Compound & Case & Theory & Remark & Preferred charge state in the p-type limit (Fermi level at the In0.5Ga0.5As VBM) [e] & q (EF at In0.5Ga0.5As CBM) [e] \\
\hline
Ga replacing As near the interface between pseudomorphic In0.5Ga0.5As and the InP(001) substrate & 9.6 Å into In0.5Ga0.5As from interface 2, local environment 2 Ga + 2 In & HISS & one site in one model; shallow levels aren't counted & 0.00 & -1 \\